Computed values

| crystal | space group | system | functional | result |
|---|---|---|---|---|
| PtCu3 | Pm-3m | - | r2SCAN-L | volume 12.8 Å³/atom |
| YGaCO | No. 166 | - | PBEsol | mean electron mass 0.53 m_e |
| Cs₂Ti₂O₅ | No. 12 | - | r2SCAN+D3(BJ) | energy of formation -2.93 eV/atom |
| Li₂AgBiBr₆ | No. 146 | under biaxial strain of +2% in the (0001) plane | PBEsol | calculated smallest direct gap 2.692 eV |
| YCu₄Al₂ | No. 139 | - | PBEsol | elastic constant C33 240.2 GPa; elastic constant C44 50.61 GPa; Poisson's ratio (Hill average) 0.295; longitudinal speed of sound in a polycrystal 5.512 km/s; transverse speed of sound in a polycrystal 2.973 km/s; elastic Debye temperature 405.1 K |
| VMoN | No. 74 | cell parameters taken from TiMoN | PBEsol+DMFT | largest lasting moment of a d shell in the paramagnet 0.245 μB; largest instantaneous moment of a d shell 1.831 μB; mass enhancement of the quasiparticles 1.306 |
| Li₂SiN₂ | No. 139 | - | PET-OMat-S (machine-learned potential) | lowest optical phonon at the zone centre (negative if imaginary) 228.5 cm⁻¹ |
| Ag2ZnSnS2Se2 | Fmm2 | - | r2SCAN | volume 24.6 Å³/atom |